Computed values

amorphous phase of In-Ga-Zn-O with 3:1:1 cation stoichiometry, O atom (bonded to 2 In and 1 Ga; 3.95 Å from the defect) at an O vacancy with one H 2.2 Å away (charge -1; as H on metal; the missing O was bonded to 4 In; the metals nearest to the vacant site are In at 1.8 Å, In at 2.0 Å, In at 2.4 Å, In at 2.6 Å and In at 3.7 Å) | r2SCAN meta-GGA (remark: such values missed their lab check; a learned potential made the glass; it may ionize in a larger cell; metals trap two of the electrons, and in HSE06 such forms are almost never as stable as charge +1) | quadrupole coupling C_Q of ¹⁷O: 5.00 MHz | field-gradient asymmetry η: 0.52
amorphous-phase Ga2O3, O atom (bonded to 2 Ga; 3.13 Å from the defect) at an O vacancy holding one H (charge -1; as H on metal; the missing O was bonded to 3 Ga; nearest metals Ga at 1.5 Å, Ga at 1.8 Å, Ga at 2.2 Å, Ga at 3.3 Å and Ga at 3.4 Å) | r2SCAN meta-GGA (remark: such values missed their lab check; a learned potential made the glass; metals trap two of the electrons) | quadrupole coupling C_Q of ¹⁷O: 5.61 MHz | field-gradient asymmetry η: 0.89
amorphous phase of In-Ga-Zn-O with 2:1:2 cation stoichiometry, O atom (bonded to 2 In, 1 Ga and 1 Zn; 3.95 Å from the defect) at an O vacancy (charge +2; the missing O was bonded to 2 In and 1 Zn; nearest metals In at 1.7 Å, In at 2.4 Å, Zn at 2.8 Å, Ga at 3.1 Å and Zn at 3.5 Å) | r2SCAN meta-GGA (remark: such values missed their lab check; a learned potential made the glass) | quadrupole coupling C_Q of ¹⁷O: 3.30 MHz | field-gradient asymmetry η: 0.73
amorphous indium gallium oxide with an atomic In:Ga ratio of 1:5, O atom (bonded to 1 In and 2 Ga; 2.94 Å from the defect) at interstitial H (charge -1; as a hydroxyl; nearest metals Ga at 2.3 Å, Ga at 2.8 Å, Ga at 2.8 Å, Ga at 2.8 Å and Ga at 3.2 Å) | r2SCAN meta-GGA (remark: such values missed their lab check; a learned potential made the glass; the structure isn't a minimum in HSE06; metals trap two of the electrons, and in HSE06 such forms are almost never as stable as charge +1) | quadrupole coupling C_Q of ¹⁷O: 6.12 MHz | field-gradient asymmetry η: 0.43